Computed values

Formula	Symmetry	Functional	Formation energy per atom [eV atom⁻¹]
Zr4BN	I-4m2	r2SCAN meta-GGA	-0.8
La4SiO2	Cmcm	r2SCAN+rVV10	-2.0
In3SbTe3	I4_132	r2SCAN+rVV10	-0.2
Au8SnS6	Pna21	r2SCAN meta-GGA	-0.1